Computed values

SiHCl<sub>3</sub>* on Ni/Si-terminated NiSi(111) with 1.9 EtCp/nm², periodic surface cell of 1.54 square nanometres
functional: r²SCAN+rVV10//rev-vdW-DF2
remark: the same calculation in rev-vdW-DF2 missed its lab check on clean surfaces; the clean surface's cell may differ in width
change in adsorption energy from the clean surface (positive if weaker): -0.11 eV

Co(0001) (clean surface), ordered monolayer of the carboxylic acid C8H8O2 (R-COOH → RCOO* + ½ H2, R = benzyl), 3.81 molecules/nm², 2 per cell
functional: optB88-vdW on rev-vdW-DF2 geometries
remark: not checked against measurements; uncertain by about 0.2 μB
change in the ferromagnetic slab's spin moment on coating: -0.1 μB per molecule

amorphous In-Ga oxide (In:Ga = 1:2), O atom (bonded to 3 Ga; 2.46 Å from the defect) at an O vacancy (charge +2; the missing O was bonded to 3 Ga; nearest metals Ga at 1.9 Å, Ga at 2.2 Å, Ga at 2.6 Å, In at 2.8 Å and Ga at 3.1 Å)
functional: HSE06 on r²SCAN geometries
remark: such values missed their lab check; a learned potential made the glass; includes a lasting rearrangement of the glass
quadrupole coupling C_Q of ¹⁷O: 6.49 MHz

amorphous mixed oxide of indium, gallium and zinc in the atomic proportions 5:1:3, O atom (of a hydroxyl; neighbours In at 2.21 Å (which has 6 O), In at 2.24 Å (5 O), In at 2.37 Å (6 O); H at 0.992 Å; 0.99 Å from the defect) at interstitial H (charge +1; as a hydroxyl; nearest metals Ga at 2.5 Å, In at 2.6 Å, In at 2.6 Å, In at 2.9 Å and In at 3.1 Å), broadening of 1 eV, energy axis shifted so the ZnO peak matches experiment
functional: r²SCAN with half a core hole
remark: such values missed their lab check; a learned potential made the glass
onset of the O K-edge absorption (where the cross-section reaches 0.25 Mb): 532.97 eV
centroid of the O K-edge absorption (over 528 to 548 eV): 539.96 eV
peak energy of the O K-edge absorption (1st of 3 peaks): 534.9 eV
peak energy of the O K-edge absorption (2nd of 3 peaks): 540.8 eV
peak energy of the O K-edge absorption (3rd of 3 peaks): 546.2 eV